Calculated properties

gas-phase dissociative electron attachment e⁻ + BMe(OMe) → B(OMe) + CH3⁻; ωB97M-V//ωB97X-D3(BJ) (remark: not checked against measurements); thermochemical reaction threshold ΔE(0 K) 2.23 eV